Calculations on KCu3Se2 (#12) with r2SCAN (remark: has imaginary modes; without LO-TO splitting) yield a top zone-centre optical mode of 221 cm⁻¹.

Calculations on Sr2Sc2O5 (#123) with r2SCAN (remark: has imaginary modes; without LO-TO splitting) yield a top zone-centre optical mode of 777 cm⁻¹.